Computed values

formula  case  functional  remark  result
clean molybdenum (110) surface  reaction [C5H7O2]* + Hf(NMe2)4 → NMe2* + [C5H7O2]Hf(NMe2)3* (Hf(NMe2)4 = tetrakis(dimethylamido)hafnium) at a full inhibitor layer of acetylacetone (enol) (bound by Hacac → C5H7O2* + ½ H2; 3.3 per nm²), less one molecule per cell,, 1.54 nm² cell, gas at 10 Pa  transition-state theory on optB88-vdW//r2SCAN+rVV10  not checked against measurements; the reference layer relaxed to a lower form; with estimated vibrations  log10 k_fwd (k_fwd in s⁻¹, adsorbed reactant) at 250 °C -2.2
α-MoTe2  boron at the tellurium position (BTe)  r2SCAN+rVV10  -  number of unpaired spins in charge state 0 1; number of unpaired spins in charge state -1 0.0; local magnetic moment on the B atom in charge state 0, within its PAW sphere 0.02 Bohr magnetons
gaseous Zn(dmae)2⁺  doublet, rearranged, cation of: bis(2-dimethylaminoethoxo)zinc  ωB97X-D3(BJ)  -  smallest Zn–O separation 1.832 Å; smallest Zn–N separation 2.047 Å
a-SiO2 with OH coverage of 4.1 nm⁻²  W atom (in C8H18N2W; bonded to 2 N, and to 2 O of the surface) of the adsorbed product of the step O-H* + O-W(NtBu)2(NMe2)* → (O)2W(NtBu)2* + HNMe2 (earlier: W(NtBu)2(NMe2)2 binds at O-H and loses NMe2 as HNMe2), coverage 0.69 per nm²  HSE06 ΔSCF on r2SCAN+rVV10 geometries  its lab check passed, but had no case like this; one small patch, and a learned potential made the glass; the surface is metastable, as it has a lower form; its calibration, in a metal, may not carry over; the product may have lower forms; less sure for a transition metal in a compound  W 4f7/2 core-electron binding energy (CEBE) from the adsorbate-free substrate's vacuum level on a scale anchored to one measured line 40.05 eV
solid Hf(C12H20N)(C7H7) (C12H20N has SMILES CC(C)(C)c1ccc(C(C)(C)C)[n-]1, C7H7 has SMILES C1=CC=C[CH-]C=C1)  molecular crystal, space group P21/c, 4 formula units per primitive cell, hypothetical packing copied from the Zr analogue  PBE0-D4//rev-vdW-DF2  the same calculation in rev-vdW-DF2 missed its lab check on differences between like compounds  magnitude of the static lattice energy (vibrations neglected) 100.7 kJ/mol; enthalpy of sublimation at 298 K, estimated as the static sublimation energy minus 2RT 95.8 kJ/mol; static sublimation energy (D4 dispersion term only) 112.9 kJ/mol
Al vacancy on Zr-terminated P6/mmm Zr4Al3(10-10)  ideal cut, lowest-energy termination  DFT-PBEsol  the same calculation in r2SCAN missed its lab check on pure metals' adatoms; its lowest form is Zr vacancy plus Zr on Al's site  E_m (∥ [001]) 2.45 eV; Arrhenius activation energy for diffusion (formation + migration) in direction [001], stoichiometric material at 300 °C 3.28 eV; transition-state energy above the lowest-lying metastable state on the migration path along [001] 2.23 eV; migration barrier perpendicular to [001] 1.04 eV; diffusion activation energy normal to [001], including the defect formation energy, for the stoichiometric crystal at 300 °C 1.87 eV; energy barrier for migration transverse to [001] from the lowest metastable minimum on the path 0.82 eV
hydroxylated m-ZrO2(-111) with 4.5 × 10¹⁴ bridging OH/cm²  reaction O-H* + Ru(tmm)(CO)3 → O-Ru(CO)3(tmm·H)* (Ru(tmm)(CO)3 = tricarbonyl(trimethylenemethane)ruthenium) at a full inhibitor layer of bis(dimethylamino)dimethylsilane (bound by SiMe2(NMe2)2 + H* → SiC4H12N* + C2H7N; 2.3 per nm²), 1.33 nm² cell, gas at 10 Pa  transition-state theory on rev-vdW-DF2//r2SCAN+rVV10  not checked against measurements; from a constrained structure, not a true saddle; other bonds change too; the reference layer relaxed to a lower form; with estimated vibrations  Arrhenius activation energy at 250 °C, relative to the adsorbed state 4.58 eV; log10 k_fwd (k_fwd in s⁻¹, adsorbed reactant) at 250 °C -30.9; log10 of the reactive sticking probability at 250 °C -46.4
Y–Gd co-doped polar o-phase Hf0.5Zr0.5O2 (Pca2_1) with Y on 3.12% and Gd on 3.12% of cation sites, compensated by vacancies on 1.56% of O sites  stress-free, one quasi-random Hf15Zr15YGdO63 cell, uniform polarization reversal with oxygen crossing the cation planes, through Pbcm  DFT (LDA)  not checked against measurements  activation barrier for ferroelectric switching 143.8 meV per formula unit; end-point energy difference of the switching path (final minus initial) at fixed dopant arrangement 2.9 meV per formula unit; switched charge density along c divided by two (P_s) 66.2 μC cm⁻²